| Compound | Symmetry | Case | Method | Remark | Result |
|---|---|---|---|---|---|
| MgMnCu₄Cd₂ intermetallic | #123 | - | PBEsol | - | heat of formation 0.07 eV per atom |
| AuAg₄CuSn₄ intermetallic | #6 | -1% equibiaxial strain in (001) | r2SCAN | doubtful | DOS within ~0.2 eV of EF 0.307 states/eV per atom |
| Ga₂NP | #26 | - | evGW0@r2SCAN | - | computed Eg (direct) 1.313 eV |
| RbInP | C2/m | - | LDA | - | heat of formation -0.47 eV per atom |
| ordered Ta₂V₃Ge₀.₅Si₀.₅ | #164 | - | PET-OMAD-S (machine-learned potential) | - | B0 189 GPa |
| FeTl₂ intermetallic | #141 | - | PBEsol | - | net spin moment 0.74 μB per atom |
| NbWB₂ (niobium tungsten boride) | #38 | - | RPA@r2SCAN | - | heat of formation -0.62 eV per atom |
| Mo4Cr3WMn4Al4 | P-43m | - | r2SCAN | doubtful | V/N 14.5 Å³ per atom |
| CoPt₄ intermetallic | #139 | ↑↓↑↓ spin stacking of (101) planes | PBEsol | - | DOS within ~0.4 eV of EF 1.468 states/eV per atom; maximum site-projected spin moment 1.720 Bohr magnetons; E − E(FM start) 129.4 meV per Co atom |
| V₅S₂ (vanadium sulfide) | #139 | - | rVV10 | - | DOS within ~0.2 eV of EF 0.904 states/eV per atom; isotropic shear modulus μ (Hill approximation) 31.87 GPa; Young's modulus E in the Hill approximation 85.11 GPa; stiffness matrix element C11 263.5 GPa; stiffness matrix element C12 84.06 GPa; stiffness matrix element C13 30.29 GPa |
| CB4Cl6O | R3m | - | rev-vdW-DF2 | - | me* 3.28 m_e |
| Mn₂N (manganese nitride) | #162 | - | PBEsol | - | heat of formation -0.41 eV per atom |